Task: estimate the BEEF-vdW on rev-vdW-DF2 geometries result for an ordered monolayer of the thiol C2H6S (R-SH → RS* + H*, R = ethyl, H* on a surface anion) on α-Al₂O₃ (surface orientation (0001), no adsorbates) (surface density 5.11 molecules per nm², 1 in each cell) (remark: this kind of calculation missed its lab check; such changes were mostly too negative).
Answer: vacuum level shift ΔE_vac on coating, excluding band bending 0.65 eV

Task: estimate the BEEF-vdW on rev-vdW-DF2 geometries result for an ordered monolayer of the carboxylic acid C9H18O2 (R-COOH → RCOO* + ½ H2, R = octyl) on Cu(111) (clean surface) (surface density 5.21 molecules per nm², 2 in each cell) (remark: this kind of calculation missed its lab check; such changes were mostly too negative).
Answer: work function difference (coated minus uncoated) -0.87 eV

Q: What does r2SCAN+rVV10 on rev-vdW-DF2 geometries give for an ordered monolayer of the carboxylic acid C19H38O2 (R-COOH → RCOO* + ½ H2, R = octadecyl) on W(110) (clean surface) (surface density 4.04 molecules per nm², 2 in each cell) (remark: this kind of calculation missed its lab check; such changes were mostly too negative)?
A: The work function difference (coated minus uncoated) is -2.18 eV.

Q: What does r2SCAN+rVV10 on rev-vdW-DF2 geometries give for an ordered monolayer of the silanetriol C8H20O3Si (O-H* + R-Si(OH)3 → O-Si(OH)2R* + H2O, R = octyl) on hydroxylated α-quartz SiO₂(0001) (9.7 geminal silanols/nm²) (surface density 4.87 molecules per nm², 1 in each cell) (remark: this kind of calculation missed its lab check; such changes were mostly too negative; the silanes aren't cross-linked)?
A: The vacuum level shift ΔE_vac on coating, excluding band bending is -0.96 eV.

Q: What does r2SCAN+rVV10 on rev-vdW-DF2 geometries give for an ordered monolayer of the phosphonic acid C11H25O4P (R-PO(OH)2 → RPO3H* + H*, R = 11-hydroxyundecyl, H* on a surface anion) on bare Cu2O(111) (4.84 molecules per nm², 3 per cell) (remark: this kind of calculation missed its lab check; such changes were mostly too negative; a non-stoichiometric surface may be more stable; not every molecule is bonded to the surface; protons moved, so the layer isn't quite the equation's product; includes a rearrangement of the surface)?
A: The vacuum level shift ΔE_vac on coating, excluding band bending is -0.13 eV.

Task: estimate the r2SCAN+rVV10 on rev-vdW-DF2 geometries result for an ordered monolayer of the amine C12H27N (R-NH2 → RNH2*, R = dodecyl) on bare Co(0001) (3.81 molecules per nm², 1 per cell) (remark: this kind of calculation missed its lab check; such changes were mostly too negative).
Answer: work function difference (coated minus uncoated) -2.66 eV

Task: estimate the r2SCAN+rVV10 on rev-vdW-DF2 geometries result for an ordered monolayer of the thiol C11H22S (R-SH → RS* + H*, R = undec-10-enyl, H* on a surface anion) on pristine anatase TiO₂(101) (surface density 2.58 molecules per nm², 1 in each cell) (remark: this kind of calculation missed its lab check; such changes were mostly too negative; protons moved, so the layer isn't quite the equation's product).
Answer: vacuum level shift ΔE_vac on coating, excluding band bending -1.16 eV

Q: What does BEEF-vdW on rev-vdW-DF2 geometries give for an ordered monolayer of the thiol C4H10S (R-SH → RS* + ½ H2, R = butyl) on clean TiN(100) (surface density 3.2 molecules per nm², 2 in each cell) (remark: this kind of calculation missed its lab check; such changes were mostly too negative)?
A: The work function difference (coated minus uncoated) is 0.89 eV.